Calculations on AcMg$_{2}$Si$_{2}$ (P4/mmm) with r²SCAN yield a rigidity modulus of 51 GPa and a Young's modulus of elasticity of 122 GPa. With r²SCAN, we obtain for ZrTi$_{5}$N$_{4}$ (C2/m) a rigidity modulus of 121 GPa and a Young's modulus of elasticity of 305 GPa. With r²SCAN+rVV10, we obtain for Ta$_{5}$As$_{4}$ (I4/m) a rigidity modulus of 82 GPa and a Young's modulus of elasticity of 206 GPa. With r²SCAN+rVV10, we obtain for Mg$_{3}$Pd$_{4}$In$_{2}$ (P-3m1) a rigidity modulus of 30 GPa and a Young's modulus of elasticity of 81 GPa. Calculations on ScPdPt$_{6}$ (P4/mmm) with r²SCAN yield a rigidity modulus of 83 GPa and a Young's modulus of elasticity of 224 GPa. Calculations on In(SH)S (Pmn21) with r²SCAN+rVV10 yield a rigidity modulus of 25 GPa and a Young's modulus of elasticity of 66 GPa. With GGA-PBEsol, we obtain for Ta$_{7}$V$_{6}$ (R-3m) a rigidity modulus of 52 GPa and a Young's modulus of elasticity of 144 GPa. Calculations on Ti$_{3}$SiC (Cmcm) with r²SCAN yield a rigidity modulus of 114 GPa and a Young's modulus of elasticity of 280 GPa. With r²SCAN+D4, we obtain for GeSbSe (C2/m) a rigidity modulus of 14 GPa and a Young's modulus of elasticity of 35 GPa. Calculations on Al$_{2}$TeSe (P-6m2) with r²SCAN+rVV10 yield a rigidity modulus of 17 GPa and a Young's modulus of elasticity of 43 GPa. Calculations on Ba$_{3}$Ag$_{3}$Cd$_{2}$ (Cmcm) with r²SCAN yield a rigidity modulus of 8 GPa and a Young's modulus of elasticity of 23 GPa. With r²SCAN, we obtain for MgZrN$_{2}$ (P6$_{3}$/mmc) a rigidity modulus of 63 GPa and a Young's modulus of elasticity of 170 GPa.